Calculated properties

When As2 Mn1 Pd7 Te2 [I4/mmm] is calculated with DFT (r2SCAN), the magnitude of ms(Mn) with SOC is 4.23 Bohr magnetons and the total spin magnetic moment with spin-orbit coupling is 4.49 μB per formula unit.
When Ir1 Mn4 Zr5 [P4/mmm] is calculated with DFT (r2SCAN), the width of the hyperbolic frequency range is 0.00 eV and the average interband dielectric loss factor ε″ over the 800–2500 nm band is 39.
When Mg1 Pd2 Zn3 [C2/c] is calculated with DFT (r2SCAN), the unsigned quadrupole coupling constant (QCC) of Pd is 40.8 MHz and the highest zero-field quadrupole resonance frequency of the Pd nuclei is 11.3 MHz.
When Cs1 F6 K1 Tc1 [P-31c] is calculated with DFT (r2SCAN), the site-projected magnetic moment of Tc is 1.74 Bohr magnetons and the site-projected magnetic moment of F is 0.07 Bohr magnetons.
When Ag2NpI8 [C2/m] is calculated with r2SCAN+rVV10, the effective electron mass at 4° to the a direction is 8.8 mₑ and the b-axis electron effective mass is 9.5 mₑ.
We ran r2SCAN+rVV10 shifted to the HSE06 gap on C21H18O7 [P1] and found that its refractive index in the long-wavelength limit is 1.94, its optical permittivity ε_opt is 3.78, its index of refraction n for 589 nm light is 2.24, its Δn (long-wavelength limit) is 0.780, its refractive-index anisotropy at 589 nm is 1.358 and its direct-transition absorption onset at α = 1 × 10⁴ cm⁻¹ is 2.52 eV.
We ran DFT (r2SCAN) on 189Os Mössbauer spectroscopy of Ca2 Na1 O6 Os1 [P2_1/c] and found that its δ(Os) relative to the ¹⁸⁹Ir source is -1.97 mm/s.
When In1 La12 Zn5 [Immm] is calculated with DFT (r2SCAN), the PDOS(EF) of lanthanum 5d orbitals per eV per atom of La is 1.08, the PDOS(EF) of lanthanum 4f orbitals per eV per atom of La is 0.11, the PDOS(EF) of zinc 3d orbitals per eV per atom of Zn is 0.016, the PDOS(EF) of indium 5s orbitals per eV per atom of In is 0.032 and the PDOS(EF) of indium 5p orbitals per eV per atom of In is 0.60.
We ran DFT (r2SCAN) on Ag2As2O7 [C2/m] and found that its mh at 26° to the (001) plane normal is 1.4 mₑ, its hole effective mass along the b axis is 4.5 mₑ and its hole effective mass along [10−1] is 16 mₑ.
We ran DFT (r2SCAN) on Ni14 Sn1 V1 [P4/mmm] and found that its site-projected magnetic moment of V is -0.93 Bohr magnetons.
We ran r2SCAN+U on monoclinic ilvaite CaFe3Si2O8(OH) and found that its C46 is 2.0 GPa.
When Ti4Co2Ga5 [P2/m] is calculated with DFT (r2SCAN), the distance between the nearest titanium and cobalt atoms is 2.43 Å, the distance between the nearest cobalt and gallium atoms is 2.49 Å and the Ga–Ga nearest-neighbor distance is 2.61 Å.
When Fe5 Pt3 [Cmmm] is calculated with DFT (r2SCAN), the magnetic moment per atom is 2.06 μ_B/atom.
We ran r2SCAN+rVV10 on Mo3 S8 W1 [P-6m2] and found that its density-of-states mass of conduction electrons is 3.2 mₑ, its Nc at 300 K is 1.4e+20 per cm³, its CB1–CB2 separation is 0.00 eV, its hole effective mass is 0.91 mₑ, its hole DOS mass mdh is 0.81 mₑ and its valence band effective density of states Nv at 300 K is 1.8e+19 per cm³.
We ran r2SCAN shifted to the HSE06 gap on Li2 Na4 O5 Sn1 [I4mm] and found that its real part of the refractive index at 589 nm with the electric field perpendicular to c is 1.75 and its refractive index at 589 nm for light polarized along c is 1.72.
We ran DFT (r2SCAN) on UBe13 [Fm-3c] and found that its lightness in the CIE L*a*b* color space is 74, its CIELAB a* is 1, its colour coordinate b* is 0.00 and its C* (CIELAB color) is 1.
We ran r2SCAN+rVV10 on Cs2 Pd1 Sb2 [Cmcm] and found that its Vzz at the Sb nucleus is 22.5 ×10²¹ V/m², its Sb-site field-gradient asymmetry parameter is 0.08, its unsigned quadrupole coupling constant (QCC) of Sb is 296 MHz and its highest zero-field quadrupole resonance frequency of the Sb nuclei is 88.7 MHz.
When Al1 Ce1 Ni4 [Cmmm] is calculated with DFT (r2SCAN), the ε2 at 3 eV excluding the intraband (Drude) term is 12 and the ε2 at 5 eV excluding the intraband (Drude) term is 6.4.
We ran DFT (r2SCAN) on Cu1 Ge1 La3 [C2/m] and found that its D(EF) is 0.78 per eV per atom.
We ran DFT (r2SCAN) on anti-ThCr2Si2-type Ce2BiO2 [I4/mmm] and found that its PDOS(EF) of cerium 5d orbitals per eV per atom of Ce is 0.14, its PDOS(EF) of cerium 4f orbitals per eV per atom of Ce is 2.01, its PDOS(EF) of bismuth 6s orbitals per eV per atom of Bi is 0.009, its PDOS(EF) of bismuth 6p orbitals per eV per atom of Bi is 0.66 and its PDOS(EF) of oxygen 2p orbitals per eV per atom of O is 0.039.
When Ga1 Mg4 Pd3 [P4/mmm] is calculated with DFT (r2SCAN), the absorption cross section per particle volume (C_abs/V) for a small sphere immersed in water, 400 to 700 nm is 21 μm²/μm³ and the absorption cross section per particle volume (C_abs/V) for a small sphere immersed in water, 700 to 1350 nm is 2.5 μm²/μm³.
When FeTiF6 [Immm] is calculated with r2SCAN+U, the density-of-states mass of conduction electrons is 20 mₑ, the Nc at 300 K is 2.2e+21 per cm³, the ΔE to next CB (same spin) is 0.00 eV, the hole effective mass is 14 mₑ, the hole DOS mass mdh is 12 mₑ and the valence band effective density of states Nv at 300 K is 1.1e+21 per cm³.
We ran DFT (r2SCAN) on ZnIrSbO6 [P42nm] and found that its B/G ratio is 2.22, its longitudinal sound velocity is 6.52 km/s, its shear-wave speed cs is 3.46 km/s, its vm is 3.87 km/s, its Debye temperature (ΘD) is 517 K and its minimum lattice contribution to the thermal conductivity is 1.5 W m⁻¹ K⁻¹.
When Co1 Y5 [C2/m] is calculated with DFT (r2SCAN), the C46 is -2.5 GPa.